Computed values

We ran r²SCAN, of the electrons alone, at long wavelengths on LiSbO3 (R3c) and found that its refractive index is 1.979 and its birefringence is 0.042.
When MoNbB4 (P6/mmm) is calculated with vdW-DF3-opt2, the net moment is 0.00 μB per atom.
We ran r²SCAN+rVV10 on Al2TeS2 (Cmc21) and found that its energy of formation is -0.97 eV per atom.
When RbCd2Bi2 (I4/mmm) is calculated with r²SCAN+rVV10, the width of the clear window above the lowest plasmon is 0.56 eV, the width of the hyperbolic range of photon energy is 0.00 eV, the chroma C* is 7, the lightness L* is 69, the redness a* is -3 and the yellowness b* is -6.